First-principles data

Task: estimate the r2SCAN+rVV10 result for a single Sn adatom on unpassivated Ti-terminated TiN(111) (unreacted with the surface) (remark: this method missed its lab check; the slab's magnetism may be an artefact).
Answer: single-atom adsorption strength relative to the gas-phase atom (higher = more strongly bound) 4.53 eV

Q: What does PBEsol give for an isolated Ru adatom on H-terminated Si(100)-(2×1) (one H per dimer atom) (including any reaction with the surface) (remark: the same calculation in r2SCAN+rVV10 missed its lab check; an atom lies within the surface; it reacts with the surface, and a lower structure may well be missing)?
A: The single-atom adsorption strength relative to the gas-phase atom (higher = more strongly bound) is 5.66 eV.